Compound  Symmetry  System  Method  Remark  Result
CaMg9Co2  P6/mmm  -  revPBE  -  D(E) averaged from about 0.4 eV below to about 0.4 eV above EF 0.715 states/eV per atom
orthorhombic ZrSi₂  No. 63  -  PBEsol  -  D(E) averaged from about 0.4 eV below to about 0.4 eV above EF 0.245 states/eV per atom
fluorite-type CrH₂  -  Sn at the Cr position, 1 in 8  AM05  not the ground state  D(E) averaged from about 0.4 eV below to about 0.4 eV above EF 0.423 states/eV per atom; spin polarisation near the Fermi level 36.04 %; total spin magnetic moment of the cell 19.36 Bohr magnetons; highest spin moment of any atom 2.574 Bohr magnetons
Sn3SiGe4  P3m1  -  optB86b-vdW  -  D(E) averaged from about 0.4 eV below to about 0.4 eV above EF 0.096 states/eV per atom
cubic perovskite SrCrO₃  -  neutral O monovacancy, 40-atom cell  PBE  doubtful  D(E) averaged from about 0.4 eV below to about 0.4 eV above EF 0.519 states/eV per atom
hcp Cd  -  (101̄0) face, 7.6 Å film  WC  -  D(E) averaged from about 0.4 eV below to about 0.4 eV above EF 0.369 states/eV per atom
tetragonal Si₄C  No. 119  -  AM05  -  D(E) averaged from about 0.4 eV below to about 0.4 eV above EF 0.104 states/eV per atom
hexagonal YGa₃  No. 194  -  PBEsol  -  D(E) averaged from about 0.4 eV below to about 0.4 eV above EF 0.274 states/eV per atom
NbS₂  -  neutral antisite Nb on the S sublattice in a sheet, 36-atom cell  PBEsol  -  D(E) averaged from about 0.4 eV below to about 0.4 eV above EF 0.581 states/eV per atom
δ-AuSn  -  neutral Sn monovacancy, 32-atom cell  r2SCAN+rVV10  -  D(E) averaged from about 0.4 eV below to about 0.4 eV above EF 0.364 states/eV per atom
HfSSe  P-6m2  neutral Hf vacancy (next to 6 Se), 24-atom cell  PBE  -  D(E) averaged from about 0.4 eV below to about 0.4 eV above EF 0.297 states/eV per atom
A15 Nb3Os  Pm-3n  neutral Os vacancy, 32-atom cell  PBEsol  -  D(E) averaged from about 0.4 eV below to about 0.4 eV above EF 0.776 states/eV per atom
HfZrTi2N4  I-4m2  V substituting for Ti (site 2 of 2), 1 in 8  r2SCAN  -  D(E) averaged from about 0.4 eV below to about 0.4 eV above EF 0.443 states/eV per atom; total spin magnetic moment of the cell 0.002 Bohr magnetons; highest spin moment of any atom 0.000 Bohr magnetons
tetragonal TiNb₂CN₂  No. 107  O at the N position (next to 5 Nb and 1 Ti), 10% O  PBE  -  D(E) averaged from about 0.4 eV below to about 0.4 eV above EF 0.424 states/eV per atom
NaCl-type HfC  -  N at the C position, 1 in 16  PBEsol  -  D(E) averaged from about 0.4 eV below to about 0.4 eV above EF 0.145 states/eV per atom
alpha-AuSe  No. 12  P at the Se position (site 1 of 2), 1 in 12  LDA  -  D(E) averaged from about 0.4 eV below to about 0.4 eV above EF 0.245 states/eV per atom
MnCoAl2  P4/mmm  -  PBE  -  D(E) averaged from about 0.4 eV below to about 0.4 eV above EF 0.722 states/eV per atom; spin polarisation near the Fermi level -54.30 %; highest spin moment of any atom 1.689 Bohr magnetons
monoclinic TaWMo₂P₄  No. 8  neutral P monovacancy (next to 3 Mo and 3 W), 24-atom cell  PBE  -  D(E) averaged from about 0.4 eV below to about 0.4 eV above EF 0.550 states/eV per atom
orthorhombic ZrGeSi  No. 22  (110) face, 4.4 Å film  LDA  -  D(E) averaged from about 0.4 eV below to about 0.4 eV above EF 0.615 states/eV per atom
rhombohedral CoAgAl₄  No. 166  Zn at the Co position, 1 in 4  PBE  -  D(E) averaged from about 0.4 eV below to about 0.4 eV above EF 0.458 states/eV per atom
AgSe  F-43m  neutral Se vacancy, 32-atom cell  r2SCAN  -  D(E) averaged from about 0.4 eV below to about 0.4 eV above EF 0.766 states/eV per atom
rhombohedral MgSiTe₃  No. 160  Al at the Si position, 1 in 7  LDA  -  D(E) averaged from about 0.4 eV below to about 0.4 eV above EF 0.516 states/eV per atom
orthorhombic W₄CrN₅  No. 38  -  PBE  -  D(E) averaged from about 0.4 eV below to about 0.4 eV above EF 0.588 states/eV per atom
hexagonal RhPd  No. 187  -  r2SCAN+rVV10  -  D(E) averaged from about 0.4 eV below to about 0.4 eV above EF 1.901 states/eV per atom
hexagonal NbSiC₂  No. 186  neutral Nb self-interstitial, 32-atom cell  r2SCAN  -  D(E) averaged from about 0.4 eV below to about 0.4 eV above EF 0.270 states/eV per atom
Hf4C3N  Pm-3m  -  PBEsol  -  D(E) averaged from about 0.4 eV below to about 0.4 eV above EF 0.176 states/eV per atom; frequency of the highest optical mode at Γ in the computed cell 593.2 cm⁻¹; HfC–HfN mixing energy (Fm3̄m endmembers as reference) -54.90 meV/atom
tetragonal Hf₂SiAs₃  No. 115  -  revTPSS  -  D(E) averaged from about 0.4 eV below to about 0.4 eV above EF 0.295 states/eV per atom
monoclinic ordered In₀.₅Ga₀.₅Te  No. 6  Cd at the In position (site 1 of 3), 16.7% Cd  PBEsol  -  D(E) averaged from about 0.4 eV below to about 0.4 eV above EF 0.394 states/eV per atom
orthorhombic PtGe  -  -  PBE  -  D(E) averaged from about 0.4 eV below to about 0.4 eV above EF 0.264 states/eV per atom
orthorhombic NbTi₃C₄  No. 47  B at the C position (site 2 of 3), 12.5% B  PBE  -  D(E) averaged from about 0.4 eV below to about 0.4 eV above EF 0.219 states/eV per atom
orthorhombic Si₇C  No. 38  neutral Si monovacancy (site 2 of 5), 32-atom cell  r2SCAN  -  D(E) averaged from about 0.4 eV below to about 0.4 eV above EF 0.150 states/eV per atom
GaTa4Se8  F-43m  neutral Ga-on-Se antisite (3-fold site), 26-atom cell  PBE  -  D(E) averaged from about 0.4 eV below to about 0.4 eV above EF 0.383 states/eV per atom